Compound & Space group & Theory & Remark & Energy of mixing from Li2O and Ag2O in the P42/mnm structure [meV/atom] \\
\hline
Ag1 Li1 O1 & Cmmm & RPA@r²SCAN & doubtful: the cell and its end members may not have kept one structure & -4.611 \\